{"compound": "Cu_Sc in Al3Sc(111) (Al/Sc-terminated, site depth 4.9 Å)", "method": "rev-vdW-DF2", "height h of Cu above the top atoms of the bare surface [angstrom]": -4.57, "displacement Δr of Cu from its nominal lattice site [angstrom]": 0.54, "distance between Cu and the closest Al atom [angstrom]": 2.54, "Bader effective charge of Cu [e]": -0.93, "greatest distance moved by a host atom [angstrom]": 0.12}
{"compound": "one copper atom replacing aluminum in the uppermost plane of the aluminum-terminated (001) face of theta-CuAl2", "method": "rev-vdW-DF2", "height h of Cu above the top atoms of the bare surface [angstrom]": -0.32, "displacement Δr of Cu from its nominal lattice site [angstrom]": 0.43, "distance between Cu and the closest Al atom [angstrom]": 2.45, "shortest distance from the Cu atom to another Cu atom [angstrom]": 2.47, "Bader effective charge of Cu [e]": -0.81, "greatest distance moved by a host atom [angstrom]": 0.45}
{"compound": "single Cu-for-Co substitution 3.0 Å under the mixed Co–Si termination of CoSi(100)", "method": "rev-vdW-DF2", "height h of Cu above the top atoms of the bare surface [angstrom]": -2.98, "displacement Δr of Cu from its nominal lattice site [angstrom]": 0.09, "distance between Cu and the closest Si atom [angstrom]": 2.40, "distance between Cu and the closest Co atom [angstrom]": 2.61, "Bader effective charge of Cu [e]": -0.12, "greatest distance moved by a host atom [angstrom]": 0.20}
{"compound": "Cu in place of one Nb atom 4.1 Å below the Si-terminated NbSi2(10-12) surface", "method": "rev-vdW-DF2", "height h of Cu above the top atoms of the bare surface [angstrom]": -4.19, "displacement Δr of Cu from its nominal lattice site [angstrom]": 0.10, "distance between Cu and the closest Si atom [angstrom]": 2.60, "Bader effective charge of Cu [e]": 0.00, "greatest distance moved by a host atom [angstrom]": 0.14}
{"compound": "Cu in place of one Si atom in the top plane of the Ni/Si-terminated NiSi(111) surface", "system": "axes b < a < c", "method": "rev-vdW-DF2", "height h of Cu above the top atoms of the bare surface [angstrom]": -0.01, "displacement Δr of Cu from its nominal lattice site [angstrom]": 0.01, "distance between Cu and the closest Si atom [angstrom]": 2.42, "distance between Cu and the closest Ni atom [angstrom]": 2.42, "Bader effective charge of Cu [e]": 0.06, "greatest distance moved by a host atom [angstrom]": 0.24}
{"compound": "N-terminated (10-11) surface of epsilon-phase TaN containing one Cu-on-Ta point defect at a depth of 0.9 Å", "method": "rev-vdW-DF2", "height h of Cu above the top atoms of the bare surface [angstrom]": -1.20, "displacement Δr of Cu from its nominal lattice site [angstrom]": 0.39, "distance between Cu and the closest N atom [angstrom]": 2.01, "Bader effective charge of Cu [e]": 0.19, "greatest distance moved by a host atom [angstrom]": 1.18}
{"compound": "Pd(111) slab with a single Cu-for-Pd substitution at 4.5 Å depth", "method": "rev-vdW-DF2", "height h of Cu above the top atoms of the bare surface [angstrom]": -4.53, "displacement Δr of Cu from its nominal lattice site [angstrom]": 0.02, "distance between Cu and the closest Pd atom [angstrom]": 2.72, "Bader effective charge of Cu [e]": 0.28, "greatest distance moved by a host atom [angstrom]": 0.05}
{"compound": "one substitutional copper atom on the molybdenum sublattice 2.4 Å below the hexagonal MoSi2(10-11) surface terminated by silicon", "method": "rev-vdW-DF2", "height h of Cu above the top atoms of the bare surface [angstrom]": -2.48, "displacement Δr of Cu from its nominal lattice site [angstrom]": 0.22, "distance between Cu and the closest Si atom [angstrom]": 2.51, "distance between Cu and the closest Mo atom [angstrom]": 2.98, "Bader effective charge of Cu [e]": -0.08, "greatest distance moved by a host atom [angstrom]": 0.37}